Simulation summary

1. GaN(0001), with three Cl for every four top Ga atoms, etch step *GaCl + HCl(g) → *GaCl-Cl + H (on 1 N) (HCl splitting its H-Cl bond), at a site where one N atom starts bonded to Ga at 1.93, Ga at 1.94, Ga at 1.95, Ga at 1.98 Å, 1.05 nm² cell: r2SCAN+rVV10 (remark: the polar slab has an unscreened field; the saddle covers only a later part of the step) interatomic Ga-Cl distance in the activated complex (bond made by the reaction) 2.98 Å, chlorine-hydrogen distance in the transition-state geometry, for the bond that breaks 1.51 Å, lower limit of the imaginary vibrational frequency at the transition state 921 1/cm